When Pt2Pd2Fe3Co3 in Pmm2 (1 + 1 superlattice) is calculated with DFT-HSE06, the magnetization M is 1.71 μ_B/atom. When SrCaIr2O6 in C2/m (2 + 2 superlattice) is calculated with DFT-PBEsol, the magnetization M is 0.04 μ_B/atom. When HfTiCo2Pd2In2 in P4mm (1 + 1 superlattice) is calculated with DFT-r2SCAN, the magnetization M is 0.26 μ_B/atom. When CrWMn2O8 in Amm2 (1 + 1 superlattice) is calculated with mTASK, the magnetization M is 0.83 μ_B/atom. When NpGa2 in P6/mmm is calculated with PBEsol+SOC, the magnetization M is 1.05 μ_B/atom. When Sc6Ru4FeCo in P4/mmm (2 + 2 superlattice) is calculated with DFT-HSE06, the magnetization M is 0.23 μ_B/atom. When RbNdS2 in R-3m is calculated with TASK, the magnetization M is 0.75 μ_B/atom. We ran DFT-r2SCAN on ZrTiMn2Co2 in Imm2 (1 + 1 superlattice) (remark: doubtful: it relaxed to a cell whose proportions differ from the given one's by over 8%) and found that its magnetization M is 1.04 μ_B/atom. When Ca4NiCo3 in Pmm2 is calculated with DFT-PBEsol, the magnetization M is 0.32 μ_B/atom. When TaFe2Pt in P4/mmm is calculated with vdW-DF, the magnetization M is 0.69 μ_B/atom. When FeCo2Pt2Pd3 in I4mm (1 + 1 superlattice) is calculated with DFT (LDA), the magnetization M is 1.01 μ_B/atom. When Ag2AlFeS4 in I-4 is calculated with DFT (LDA), the magnetization M is 0.56 μ_B/atom.